Simulation summary

According to DFT-PBE, Al3SbAs2 (P3m1) (-3% biaxial strain in the (0001) plane) has a frequency of the lowest Γ-point optical mode (negative values denote imaginary frequencies) of 50.87 cm⁻¹.
According to MACE-MPA-0 (machine-learned potential), a sheet of CoBrCl (+1% biaxial strain in its plane) has a frequency of the lowest Γ-point optical mode (negative values denote imaginary frequencies) of 69.76 cm⁻¹.
According to SevenNet-l3i5+D3(BJ) (machine-learned potential), In2SeS (No. 187) has a frequency of the lowest Γ-point optical mode (negative values denote imaginary frequencies) of 18.98 cm⁻¹.
According to DFT-PBE, the calcium hafnium sulfide CaHfS3 (No. 156) has a frequency of the lowest Γ-point optical mode (negative values denote imaginary frequencies) of 95.94 cm⁻¹.
According to r²SCAN+D3(BJ), the indium gallium selenide InGaSe2 (No. 160) (pressurized to 4 GPa) has a frequency of the lowest Γ-point optical mode (negative values denote imaginary frequencies) of 51.70 cm⁻¹.
According to GFN1-xTB (tight binding), TaNbW2Se8 (Pmm2) has a frequency of the lowest Γ-point optical mode (negative values denote imaginary frequencies) of 10.79 cm⁻¹.
At the DFT (LDA) level, InTe (Fm-3m) (+1% biaxial strain in the (001) plane, other dimensions held) shows a frequency of the lowest Γ-point optical mode (negative values denote imaginary frequencies) of 82.42 cm⁻¹.
According to DFT-PBE, Li2SbTaO6 (No. 146) has a frequency of the lowest Γ-point optical mode (negative values denote imaginary frequencies) of 110.1 cm⁻¹.
According to AM05, Cd2SeTe (P3m1) has a frequency of the lowest Γ-point optical mode (negative values denote imaginary frequencies) of 31.34 cm⁻¹.
At the DFT-PBEsol level, B1 AlN (under uniaxial strain of +2% in the [111] direction) shows a frequency of the lowest Γ-point optical mode (negative values denote imaginary frequencies) of 439.2 cm⁻¹.
According to DFT-PBE, Ga2PAs (P3m1) has a frequency of the lowest Γ-point optical mode (negative values denote imaginary frequencies) of 64.53 cm⁻¹.
According to DFT (r2SCAN), Ga2Al2As3Sb (No. 6) has a frequency of the lowest Γ-point optical mode (negative values denote imaginary frequencies) of 63.40 cm⁻¹.
According to MACE-MPA-0 (machine-learned potential), Ti3Ta3Al2C4 (P-3m1) has a frequency of the lowest Γ-point optical mode (negative values denote imaginary frequencies) of 60.43 cm⁻¹.
At the bond-order (force field) level, the cadmium zinc telluride CdZnTe2 (No. 160) (biaxially strained by -1.5% in the (0001) plane) shows a frequency of the lowest Γ-point optical mode (negative values denote imaginary frequencies) of 61.49 cm⁻¹.
According to Tersoff (force field), Si3Ge5 (No. 215) has a frequency of the lowest Γ-point optical mode (negative values denote imaginary frequencies) of 168.9 cm⁻¹.
According to GFN1-xTB (tight binding), ZB InAs (+2.25% equibiaxial strain in (110), other strain components zero) has a frequency of the lowest Γ-point optical mode (negative values denote imaginary frequencies) of 208.7 cm⁻¹.
According to r²SCAN+rVV10, rock-salt TiN (Fm-3m) (+1.5% biaxial strain in the (001) plane) has a frequency of the lowest Γ-point optical mode (negative values denote imaginary frequencies) of 485.0 cm⁻¹.
At the DFT-PBEsol level, Y2Sc3N5 (R-3m) shows a frequency of the lowest Γ-point optical mode (negative values denote imaginary frequencies) of 101.7 cm⁻¹.
According to DFT-PBEsol, wurtzite BeTe (No. 186) (under uniaxial strain of +1.5% in the [11-20] direction) has a frequency of the lowest Γ-point optical mode (negative values denote imaginary frequencies) of 65.09 cm⁻¹ and an average high-frequency dielectric constant of 7.475. Experiment gives unstrained BeTe (zinc blende, F-43m) an electronic permittivity of 7 (298 K, infrared reflection).
At the DFT-PBE level, HfSiO4 (F-43m) (+2% biaxial strain in the (111) plane, other dimensions held) shows a frequency of the lowest Γ-point optical mode (negative values denote imaginary frequencies) of 120.5 cm⁻¹ and an average high-frequency dielectric constant of 2.243. As measured, unstrained HfSiO4 (phase not stated) has an electronic permittivity of 3.8.
At the DFT (r2SCAN) level, cubic perovskite LaAlO3 (biaxially strained by +1% in the (111) plane) shows a frequency of the lowest Γ-point optical mode (negative values denote imaginary frequencies) of 139.4 cm⁻¹.
At the DFT-PBE level, a free-standing 2D crystal of P (in-plane strain: -1.6%, biaxial) shows a frequency of the lowest Γ-point optical mode (negative values denote imaginary frequencies) of 128.2 cm⁻¹.
At the PET-OMat-S (machine-learned potential) level, the Ni-Ag-Cu-In compound Ni3AgCuIn (No. 187) shows a frequency of the lowest Γ-point optical mode (negative values denote imaginary frequencies) of -80.70 cm⁻¹.
According to PET-OMAD-S (machine-learned potential), PdPtSbAs (P3m1) has a frequency of the lowest Γ-point optical mode (negative values denote imaginary frequencies) of 67.02 cm⁻¹.
At the MACE-MPA-0 (machine-learned potential) level, NaSbO3 (No. 127) shows a frequency of the lowest Γ-point optical mode (negative values denote imaginary frequencies) of 83.03 cm⁻¹.
According to rigid-ion Morse (force field), tetragonal perovskite BaTiO3 (biaxially strained by -1.5% in the (100) plane) (remark: doubtful) has a frequency of the lowest Γ-point optical mode (negative values denote imaginary frequencies) of 194.4 cm⁻¹.
According to MACE-MPA-0 (machine-learned potential), α-NiS (No. 194) has a frequency of the lowest Γ-point optical mode (negative values denote imaginary frequencies) of 72.30 cm⁻¹.
According to PET-MAD-S 1.6 (machine-learned potential), the Ti-W-Al compound TiWAl6 (No. 65) has a frequency of the lowest Γ-point optical mode (negative values denote imaginary frequencies) of 141.2 cm⁻¹.
According to CHGNet 0.3.0 (machine-learned potential), the cobalt cadmium zinc oxide CoCdZn4O6 (No. 146) has a frequency of the lowest Γ-point optical mode (negative values denote imaginary frequencies) of 72.24 cm⁻¹.
According to DFT-PBEsol, alpha-LiAlO2 (biaxially strained by +1.2% in the (0001) plane) has a frequency of the lowest Γ-point optical mode (negative values denote imaginary frequencies) of 244.0 cm⁻¹ and an average high-frequency dielectric constant of 3.133.
According to MACE-MPA-0 (machine-learned potential), cinnabar HgTe (P3121) (at 1 GPa) has a frequency of the lowest Γ-point optical mode (negative values denote imaginary frequencies) of 25.13 cm⁻¹.
According to DFT-PBEsol, tetragonal perovskite KNbO3 has a frequency of the lowest Γ-point optical mode (negative values denote imaginary frequencies) of -115.6 cm⁻¹, an average high-frequency dielectric constant of 5.749, a static refractive index n(0) averaged over directions of 2.398 and a birefringence (ne − no) of -0.226. Experimentally, KNbO3 (Amm2) has an electronic permittivity of 4.5 (single crystal, at 1060 nm, square of refractive index at 1.06 um) and a refractive index of 2.33 (at 633 nm). Experimentally, KNbO3 (orthorhombic, Amm2) has a size of the birefringence of 0.1323 (single crystal, at 1064 nm).